DFT results

monoclinic HfO2 in P2_1/c, no. 14, Ca–S complex (Ca_Hf–S_O), charge -1, spin 1/2, on the O site with 3 Hf at a mean 2.08 Å, about C1 symmetry, nucleus: S with 2 O at 2.35 to 2.57 Å, 3 Hf at 2.43 to 2.75 Å and 1 Ca at 2.90 Å, part of the defect and with the most spin | DD-PBE0 on HSE06 geometries (remark: this charge is never the stable one; the isotropic part lacks core polarization) | ³³S Fermi contact hyperfine coupling 24.8 MHz | uniaxial hyperfine constant (A∥ − a)/2 of sulfur-33 62.5 MHz
zinc-blende GaP in F-43m, no. 216, S–vacancy complex (S_P–V_Ga), charge 0, spin 1, about C3v symmetry, nucleus: S with 3 Ga at 2.35 Å, part of the defect, 3.81 Å from the atom with the most spin | PBEsol on HSE06 geometries (remark: the isotropic part lacks core polarization) | ³³S Fermi contact hyperfine coupling -0.97 MHz | uniaxial hyperfine constant (A∥ − a)/2 of sulfur-33 -0.12 MHz